First-principles data

* SbTe3 (C2/m): r2SCAN+rVV10 ħω_p (intraband, unscreened) 9.69 eV, smallest principal Drude plasma energy ħω_p 9.34 eV, position of the lowest plasmon resonance 5.48 eV, −ε1/ε2 at 633 nm 5.8, αs (opaque sample) 6 %, T_lum (film thickness 10 nm) 27 %
* ordered Ba0.5Ca0.5Pt (P-6m2): r2SCAN L* 62, CIELAB a* 8, colour coordinate b* -7, CIELAB chroma 10
* K2O3SU (Immm): r2SCAN shifted to the HSE06 gap+SOC n(0) 1.93, ε∞ 3.71, real refractive index (589 nm) 2.03, long-wavelength Δn 0.185, 589 nm birefringence 0.319, Abbe value 8.4
* LaAsO4 (I41/amd): r2SCAN elastic stiffness C11 201 GPa, elastic stiffness C12 35.8 GPa, elastic stiffness C13 85.5 GPa, elastic stiffness C33 271 GPa, elastic stiffness C44 42.0 GPa, elastic stiffness C66 7.7 GPa
* C14H10O4 (P2/c): r2SCAN+rVV10 hole eff. mass (b direction) 0.80 m0
* Ge6Mg7Y4 (C2/m): r2SCAN worst-axis resistivity scaling figure of merit ρ0 × λ 73.7 ×10⁻¹⁶ Ω m², degree of transport spin polarisation 4 %
* Mg6Au5Sn (Immm): r2SCAN distance between the nearest magnesium and gold atoms 2.79 angstrom, distance between the nearest magnesium and tin atoms 2.97 angstrom
* CsYCdS3 (Cmcm): r2SCAN+rVV10 energy above the convex hull 15 meV per atom, cohesive energy 4.31 eV per atom, volumetric mass density 4.23 g/cm3